DFT results

At the DFT (r2SCAN) level, SrAg₂GaF₈ (P2/m, no. 10) shows a principal EFG component V_zz at the Ga site of 3.47 ×10²¹ V/m², an EFG asymmetry (Ga) of 0.41, an unsigned quadrupole coupling constant (QCC) of Ga of 14.4 MHz and a highest NQR transition frequency for Ga of 7.38 MHz.
According to r2SCAN+rVV10 shifted to the HSE06 gap, MgCd5Cl12 (C2/m) has a direct absorption onset at α = 1 μm⁻¹ of 5.30 eV, a calculated E_onset − E_g of 0.16 eV, a direct absorption onset at α = 10 μm⁻¹ of 5.98 eV, an α_direct at λ = 589 nm of 0.00 per μm and an ideal solar cell efficiency for a 0.5 μm thick absorber with direct absorption only of 0.0 %.
According to DFT (r2SCAN), LaAuGa₂ (Cmcm, no. 63) has a reflectivity at 450 nm of 48 %, a reflectivity at 550 nm of 54 %, a reflectivity at 633 nm of 52 % and a reflectivity at 650 nm of 52 %.
According to r2SCAN+rVV10, PbHoInBr₆ (P-31c, no. 163) has an electron density-of-states effective mass of 1.8 m₀, a N_C (300 K) of 6e+19 cm^-3, an E_CB2 − E_CB1 of 0.00 eV, a m_h of 1.7 m₀, a valence-band density-of-states effective mass of 2.0 m₀ and an effective valence band density of states (300 K) of 7.1e+19 cm^-3.
According to r2SCAN shifted to the HSE06 gap, TlHP₂O₇ (P2₁/c, no. 14) has a principal refractive index at 589 nm (11° from a) of 1.68, a refractive index at 589 nm at 41° to the c axis of 1.74 and an index of refraction along b at a wavelength of 589 nm of 1.74.
According to DFT (r2SCAN), YScZr2As4 (P2/m) has an absorption cross section per particle volume (C_abs/V) for a small sphere immersed in water, 400 to 700 nm of 13 μm²/μm³ and an absorption cross section per particle volume (C_abs/V) for a small sphere immersed in water, 700 to 1350 nm of 12 μm²/μm³.
According to r2SCAN + SOC, HgGa2Br8 (C2/m) has a spin-splitting energy ΔE (VB) of 0.00 meV, a spin-splitting parameter α of the valence band of 0.00 eV Å, a conduction-band spin splitting of 0.00 meV and a conduction-band spin-splitting coefficient α of 0.00 eV Å.
According to r2SCAN+rVV10, CaPdBi₂ (Cmcm, no. 63) has a volume of 25.7 Å^3/atom.
At the DFT (r2SCAN) level, MgCu₄Zn₂ (I4/mmm, no. 139) shows an absorption cross section per particle volume (C_abs/V) for a small sphere immersed in water, 400 to 700 nm of 16 μm²/μm³ and an absorption cross section per particle volume (C_abs/V) for a small sphere immersed in water, 700 to 1350 nm of 2.4 μm²/μm³.
At the DFT (r2SCAN) level, gadolinium vanadate (GdVO₄) (I4₁/a, no. 88) shows a m_h* (ab plane) of 2.5 m₀ and a c-axis hole mass m_h,c of 7.9 m₀.
According to DFT (r2SCAN), MgPd₄Pt (Cmmm, no. 65) has a nearest-neighbour Mg–Pd distance of 2.75 Å, a nearest-neighbour Pd–Pt distance of 2.75 Å and a NN Pd–Pd separation of 2.76 Å.
At the r2SCAN+rVV10 level, Na₂LiFeN₂ (Ibam, no. 72) shows an average Bader volume of Na of 20.5 Å^3, an average Bader volume of Li of 2.8 Å^3, an average Bader volume of Fe of 9.4 Å^3 and an average Bader volume of N of 20.7 Å^3.